First-principles data

When an O vacancy with added 2 H near the interface of orthorhombic Hf0.5Zr0.5O2(100) on amorphous SiO2 (0.6 Å into the amorphous SiO2 from interface 1) is calculated with hybrid DFT (HSE06) (remark: one site in one model; this method missed its lab check), the (+2/0) charge transition level above the VBM of orthorhombic Hf₀.₅Zr₀.₅O₂ is 3.95 eV.
When V_O near the interface of orthorhombic Hf₀.₅Zr₀.₅O₂ with its (100) face on amorphous Al₂O₃ (site in the amorphous Al₂O₃ film, 1.0 Å off interface 2, bonds to 2 aluminum and 1 zirconium) is calculated with HISS (remark: one site in one model; the same calculation in HSE06 missed its lab check), the (+1/0) charge transition level above the VBM of orthorhombic Hf₀.₅Zr₀.₅O₂ is 4.50 eV.